DFT results

| Crystal | Symmetry | Case | Functional | Remark | Result |
|---|---|---|---|---|---|
| trigonal SrRhO6I | P312 | neutral F_i center, 27-atom cell, μ_i = μ_i(pure element) | mBEEF | doubtful: it includes the strain energy of another functional's geometry | defect formation energy -0.1 eV |
| orthorhombic Mn2Fe3Ni7 | F222 | - | HSE06 | doubtful: it includes the strain energy of another functional's geometry | formation energy -0.1 eV per atom |